1. HfO2 [Pca21], N on O's site next to Ta on Hf's site, charge +1, spin 1/2, on the O site with 3 Hf at a mean 2.10 Å, about C1 symmetry, nucleus: O with 1 Ta at 2.07 Å and 2 Hf at 2.08 to 2.18 Å, 2.63 Å from the atom with the most spin: r2SCAN on HSE06 geometries (remark: the electron may be partly the host's own; in a test radical the isotropic part was over 25% off the all-electron value) isotropic ¹⁷O hyperfine coupling a -9.04 MHz, axial ¹⁷O hyperfine coupling b (A∥ = a + 2b) -7.09 MHz
2. interstitial O near the interface of ZrO2/SiO2 on Si(001), 0.6 Å into the Si from interface 1, the upper (001) face of Si against SiO2, bonded to 2 Si at charge 0, Fermi level at the VBM of Si, against O2 molecules: HSE06 (remark: one site in one model; the defect moves or rebonds away from this site; not converged with the cell's size; not checked against measurements) formation energy (charge 0) -4.45 eV
3. ZrC [Fm-3m], Sc substituting for Zr (Sc_Zr): r2SCAN (remark: not checked against measurements) solution energy (against bulk Sc and bulk Zr) 0.97 eV
4. CrO2Cl2 + SiH2Cl2 → CrO(SiH2ClO)Cl3 (addition, gas phase): CCSD(T)//ωB97X-D3(BJ) (remark: not checked against measurements) reaction enthalpy at 298 K 81.9 kJ/mol
5. reaction Pt(PF3)* → Pt* + PF3* on Si-terminated PtSi(011) (axes b < a < c) precovered with 12.7 Pt per nm², 1.58 nm² cell: rev-vdW-DF2 (remark: this method missed its lab check on clean surfaces' barriers; the layer has a lower arrangement that the search missed; the barrier may be far too high, as the path may not begin at the reactant's lowest pose; the surface itself rearranges; counts from the reactant's rearranged layer; the top may be too high, as its layer is in a higher form than the reactant's; the layer is metastable; only an estimate, as no saddle converged) energy of the transition state less that on the clean surface, both relative to the gas -1.05 eV
6. Si diffusion along the Σ9 (114)[1-10] symmetric tilt grain boundary in fcc Rh: PBEsol (remark: the same calculation in r2SCAN missed its lab check) migration barrier of the pair of substitutional Si and a vacancy on Rh sites (along [1-10]) 1.21 eV, migration barrier of the pair of substitutional Si and a vacancy on Rh sites (along [22-1]) 1.33 eV, migration barrier of the Si interstitial or interstitialcy (along [1-10]) 0.50 eV, migration barrier of the Si interstitial or interstitialcy (along [22-1]) 2.12 eV
7. unmodified aluminum (111), ordered monolayer of the amine C6H7N (R-NH2 → RNH2*, R = phenyl), 4.15 molecules per nm², 2 per cell: BEEF-vdW on rev-vdW-DF2 geometries (remark: not checked against measurements) work function of the uncoated surface 4.27 eV
8. unmodified cobalt (0001), ordered monolayer of the phosphonic acid C11H26NO3P (R-PO(OH)2 → RPO3H* + ½ H2, R = 11-aminoundecyl), 3.17 molecules per nm², 1 per cell: rev-vdW-DF2 (remark: not checked against measurements; uncertain by about 0.2 μB) change in the ferromagnetic slab's spin moment on coating 0.1 μB per molecule